formula & symmetry & system & theory & ionization potential [eV] \\
\hline
RbLi3Lu2O5 & Cmcm, #63 & (130)-oriented surface & r2SCAN meta-GGA & 4.14 \\
Na4HgP2 & R-3m, #166 & (0001)-oriented surface & r2SCAN+rVV10 & 3.19 \\
NaMgBi & Pbca & (001) surface & r2SCAN meta-GGA & 3.33 \\
Si3C2S2 & P-4m2, #115 & (001)-oriented surface & r2SCAN+D4 & 5.20 \\
Zn3Te2S & P2_1, #4 & (20-1)-oriented surface & r2SCAN meta-GGA & 5.72 \\
half-Heusler HfCoBi & F-43m, #216 & (110)-oriented surface, nonmagnetic calculation & r2SCAN meta-GGA & 4.12 \\
dilithium telluride (Li2Te) & P6_3/mmc, #194 & (11-22)-oriented surface & r2SCAN+rVV10 & 5.11 \\
Pb4Sn2Ta2O13 & C222_1, #20 & (100)-oriented surface & r2SCAN meta-GGA & 5.74 \\
strontium metasilicate (SrSiO3) & Pm-3m, #221 & (211)-oriented surface & r2SCAN meta-GGA & 6.03 \\
LaSi3O2 & P-3m1, #164 & (0001)-oriented surface & r2SCAN meta-GGA & 4.17 \\
LiBiSe2 & Fd-3m, #227 & (100)-oriented surface & r2SCAN+rVV10 & 5.04 \\
SiCF8 & P-43m, #215 & (310)-oriented surface & r2SCAN+rVV10 & 10.92 \\
CuZn2Au3Si2Te8 & P2 & (100) surface & r2SCAN meta-GGA & 5.46 \\
Be2GeO4 & Pc, #7 & (010)-oriented surface & r2SCAN meta-GGA & 7.35 \\
Cs2MgCdBr6 & Fm-3m & (211) surface & r2SCAN+rVV10 & 7.15 \\
MgTiSb2O8 & Immm, #71 & (100)-oriented surface & r2SCAN meta-GGA & 8.00 \\